Computed values

crystal  case  method  remark  result
a-SiO$_2$ (4.1 OH/nm²)  reaction O-H* + HfCpCl3 → O-Hf(C5H5)Cl2* + HCl (HfCpCl3 = trichloro(cyclopentadienyl)hafnium) at a full inhibitor layer of bis(dimethylamino)dimethylsilane (bound by SiMe2(NMe2)2 + H* → SiC4H12N* + C2H7N; 2.1 per nm²), 1.45 nm² cell  r2SCAN+rVV10  not checked against measurements; one patch of a glass that a learned potential made; the slab has a lower form  transition-state energy relative to the separated reactants 0.28 eV; reaction barrier from the adsorbed state 1.04 eV; inhibitor-induced shift in transition-state energy (inhibited minus uninhibited surface, each at its best site) 0.69 eV; reaction energy from the separated reactants to the adsorbed products 0.27 eV; reaction energy from the separated reactants to the separated products 0.46 eV
clean Ru(0001) surface  reaction Hf(OtBu)4 → Hf(OtBu)3* + OtBu* (Hf(OtBu)4 = tetrakis(tert-butoxo)hafnium) at a full inhibitor layer of butanethiol (bound by BuSH → C4H9S* + ½ H2; 5.7 per nm²), 1.57 nm² cell  optB88-vdW//r2SCAN+rVV10  not checked against measurements; a surface atom is drawn up, over an unknown barrier; from a constrained structure, not a true saddle  transition-state energy relative to the separated reactants 8.36 eV; reaction barrier from the adsorbed state 9.44 eV; inhibitor-induced shift in transition-state energy (inhibited minus uninhibited surface, each at its best site) 10.29 eV